Computed values

Q: What does transition-state theory on r2SCAN+rVV10 give for the reaction [C4H10O3P]* + Ru(tmm)(CO)3 → [C4H10O3P]Ru(tmm)(CO)2* + CO (Ru(tmm)(CO)3 = tricarbonyl(trimethylenemethane)ruthenium) at a full inhibitor layer of butylphosphonic acid (bound by BuPO3H2 → PC4H10O3* + ½ H2; 5.9 per nm²) on bare Mo(110) (1.54 nm² cell, gas at 10 Pa) (remark: not checked against measurements; from a constrained structure, not a true saddle; with estimated vibrations)?
A: The Arrhenius activation energy of the reaction from the adsorbed state (250 °C) is 7.44 eV, the log10 of the prefactor of the reaction from the adsorbed state in s⁻¹ (250 °C) is 10.8, the log10 of the rate constant of the reaction from the adsorbed state in s⁻¹ (250 °C) is -60.8 and the log10 of the reaction probability per collision (250 °C) is -75.9.

Q: What does rev-vdW-DF2 give for CF adsorbed on bare TiN(100) (coverage 0.86 per nm², intact) (remark: the same calculation in r2SCAN+rVV10 missed its lab check; at best metastable, as a reacted form is lower in r2SCAN+rVV10)?
A: The adsorption energy (negative if bound) is -3.44 eV.

Task: estimate the PBE0-D3(BJ)//ωB97X-D3(BJ) result for the gas-phase dissociative electron attachment e⁻ + AsHEt → AsH + C2H5⁻ (remark: not checked against measurements).
Answer: thermochemical threshold energy at 0 K 2.76 eV

Task: estimate the ωB97M-V//ωB97X-D3(BJ) result for the gas-phase dissociative ionization e⁻ + SiCl3(NHtBu) → SiCl2(NHtBu) + Cl⁺ + 2 e⁻ (remark: not checked against measurements).
Answer: thermochemical threshold energy at 0 K 17.83 eV

Q: What does r2SCAN+rVV10 give for a substrate-free HfO2 film with a thickness of 8 cation layers, cut parallel to the (111) plane of the polar Pca21 crystal (polar axis c, in-plane lattice relaxed, with areas as cut, bare) (remark: this method missed its lab check)?
A: The change from the bulk in the spacing between cation layers 7 and 8 (counted from the polarization's positive face) is 0.8 %.

Task: estimate the B3LYP-D4/C-PCM with no outer waters result for aqueous [TaF5(OH)]⁻ (octahedral, singlet).
Answer: highest harmonic wavenumber 3887 cm-1

Q: What does rev-vdW-DF2//r2SCAN+rVV10 give for the reaction H2 → H* + H* (with one H going to the surface's N) on bare cubic TaN(100), distorted (1.54 nm² cell) (remark: not checked against measurements; a structure isn't fully relaxed; its electronic state is in doubt; the ideal slab's distortion is peculiar to this cell)?
A: The reaction energy (from the separated reactants to the adsorbed products) is -0.30 eV.

Task: estimate the rev-vdW-DF2//r2SCAN+rVV10 result for the removal of one surface atom as Cu(g) on Cu(100) surface carrying 7.9 adsorbed oxygen atoms per nm², with no termination before adsorption (1.01 nm² cell) (remark: not checked against measurements; an upper bound).
Answer: removal energy (at the easiest site found, with any ligands taken from the surface) 3.46 eV

Task: estimate the detailed balance with unit sticking on r2SCAN+rVV10//rev-vdW-DF2 result for SiHCl3 on the Ni/Si-terminated (111) surface of NiSi (remark: the same calculation in rev-vdW-DF2 missed its lab check on binding energies).
Answer: log10 of the desorption rate constant in s⁻¹ (200 °C) 12.0, log10 of the desorption rate constant in s⁻¹ (300 °C) 12.6 and log10 of the desorption rate constant in s⁻¹ (400 °C) 12.9

Task: estimate the HSE result for AlRhLi2 (#216) (remark: not checked against measurements).
Answer: product ρλ of resistivity and mean free path (constant mean free path) 9.48 ×10⁻¹⁶ Ω m²

Task: estimate the r2SCAN on r2SCAN+rVV10 geometries result for a surface Ga atom (bonded to H and 3 O; 1.0 Å below the adsorbate-free surface's top heavy atom) beside reacted SiH(NMe2)3 (split into C6H18N3Si (on O) and H (on Ga)) on amorphous InGaZnO4 with 6.9 OH per nm² (coverage 0.86 per nm²) (remark: one small patch, and a learned potential made the glass; the surface is metastable, as it has a lower form; other products may be lower).
Answer: Bader charge of Ga (ground state) 1.64 e and Bader charge of Ga (with the core hole, counting its charge) 2.02 e

Task: estimate the harmonic transition-state theory on optB88-vdW//rev-vdW-DF2 result for CCHCHCHC* dissociation to CCHCCHC* + H* at the (111) surface of nickel (remark: the same calculation in rev-vdW-DF2 missed its lab check on barriers).
Answer: log10 of the forward rate constant in s⁻¹ (200 °C) -0.7, log10 of the forward rate constant in s⁻¹ (300 °C) 1.7, log10 of the forward rate constant in s⁻¹ (400 °C) 3.3 and log10 of the backward rate constant in s⁻¹ (300 °C, per site at unit coverages) 8.2

Q: What does LAK + Boltzmann transport with a constant mean free path give for Ru2Al3 (I4/mmm) (r2SCAN structure) (remark: the same calculation in r2SCAN missed its lab check; so anisotropic that a polycrystal's value can lie far from the mean)?
A: The apparent carrier density from the size of the mean Hall coefficient at 295 K is 1.97 ×10²² cm⁻³ and the Hall mobility at 295 K per nm of mean free path is 1.86 cm²/(V s).

Task: estimate the one-shot HSE06 on r2SCAN+rVV10 orbitals and geometries result for a free-standing (101) film of 6 cation layers cut from tetragonal (P42/nmc) Hf0.5Zr0.5O2 (indexed on a 3.6 × 3.6 × 5.2 Å cell, Hf and Zr in alternate planes, bare, doped with 1 Sr for Hf and 1 O vacancy per 45 Å² cell, dopants in the middle layers) (remark: not checked against measurements; the doped film is only metastable; the k-mesh can miss a band edge).
Answer: ionisation energy (face with the higher vacuum level) 7.90 eV, ionisation energy (face with the lower vacuum level) 7.73 eV, electron affinity (face with the higher vacuum level) 2.62 eV, electron affinity (face with the lower vacuum level) 2.45 eV and theoretical band gap (counting any surface states) 5.28 eV

Task: estimate the scalar-relativistic ωB97M-V result for an isolated neutral As–La atom pair (lowest electronic state found, head-on collision, by centre-of-mass energy) (remark: not checked against measurements).
Answer: distance of closest approach (at 1000 eV) 0.675 Å and distance of closest approach (at 3000 eV) 0.4762 Å

Task: estimate the rev-vdW-DF2 result for the cyclopentadienyl detachment step on Al–Rh-terminated RhAl(110) (Al(N(CH3)2)2(Cp)* → Al(N(CH3)2)2* + (Cp)*) (remark: this method puts whole depositions too far uphill).
Answer: reaction energy (each species adsorbed separately) -0.56 eV